DFT results

According to HSE06, substitutional Al on the Hf site (Al_{Hf}) in monoclinic HfO2 in No. 14 (charge +1, spin 1, about C1 symmetry, nucleus: O with 1 Al at 1.99 Å and 3 Hf at 2.20 to 2.55 Å, 3.07 Å from the atom with the most spin) (remark: a lower, rearranged state exists) has a p-orbital spin population in the atom's PAW sphere of 0.074 electrons. According to PBEsol ΔSCF on r2SCAN+rVV10 geometries, a C atom (in C6H19HfN4; bonded to 2 H, N and C; one of 2 alike) of the adsorbed product of the step N-Hf(NEtMe)3* + N2H4 → N-Hf(NEtMe)2(NHNH2)* + HNEtMe (earlier: Hf(NEtMe)4 binds at N-H and loses NEtMe as HNEtMe) on (0001) face of beta-Si3N4 bearing 6.0 NH2 and 6.0 NH species per square nanometre (0.67 nm⁻² coverage) (remark: its lab check passed, but had no case like this; the product may have lower forms) has a C 1s core-electron binding energy (CEBE) from the adsorbate-free substrate's vacuum level on a scale anchored to one measured line of 289.39 eV. According to r²SCAN, an O atom (bonded to 2 In and 1 Zn; 3.74 Å from the defect) at interstitial H (charge +1; as a hydroxyl; nearest metals Zn at 2.3 Å, In at 2.6 Å, In at 2.7 Å, In at 2.9 Å and In at 2.9 Å) in amorphous In-Ga-Zn-O (In:Ga:Zn = 2:1:1) (remark: such values missed their lab check; a learned potential made the glass) has a nuclear quadrupole coupling constant C_Q of ¹⁷O of 4.32 MHz and an asymmetry parameter of the nuclear quadrupole interaction of 0.43. At the r2SCAN ΔSCF on r2SCAN+rVV10 geometries level, an O atom (in Cl3OW; bonded to W, and to Al of the surface) of reacted WOCl4 (split into Cl3OW (on Al and Ru) and Cl (on Al and Ru)) on pristine RuAl(110) (1.00 nm⁻² coverage) (remark: not checked against measurements; other products may be lower) shows an O 1s BE shift (after adding the work function of the surface without adsorbates, reference: O attached to W in WOCl4 vapor) of -3.84 eV, an O 1s initial-state shift vs. W-bound O in WOCl4(g), adsorbate-free surface work function added of -1.30 eV and a final-state contribution to the O 1s core-level shift relative to O bonded to W in gas-phase WOCl4, with the work function of the adsorbate-free surface added of -2.54 eV.